DFT results

Ag5 Sc1 (space group C2/m, No. 12)
functional: DFT-r2SCAN
shortest distance from Ag to its first shell of neighbours: 2.894 Å
longest distance from Ag to its first shell of neighbours: 3.024 Å

Ag1 Au1 Ba2 In1 (space group Imm2, No. 44), +2.4% strain applied along the [010] axis
functional: DFT-r2SCAN
remark: doubtful
shortest distance from Ag to its first shell of neighbours: 2.949 Å
longest distance from Ag to its first shell of neighbours: 2.956 Å

ordered AgCNTe0.75S0.25 (space group Pm, No. 6)
functional: DFT-PBEsol
shortest distance from Ag to its first shell of neighbours: 2.141 Å
longest distance from Ag to its first shell of neighbours: 2.172 Å

Ag7 Pb3 (space group C2/m, No. 12)
functional: DFT-r2SCAN
shortest distance from Ag to its first shell of neighbours: 2.970 Å
longest distance from Ag to its first shell of neighbours: 3.289 Å

Ag4 Au1 Cu1 Sn4 (space group Pm, No. 6)
functional: DFT-PBEsol
shortest distance from Ag to its first shell of neighbours: 2.680 Å
longest distance from Ag to its first shell of neighbours: 3.497 Å

Ag2GeS3 (space group Cc)
functional: DFT-PBEsol
shortest distance from Ag to its first shell of neighbours: 2.464 Å
longest distance from Ag to its first shell of neighbours: 2.547 Å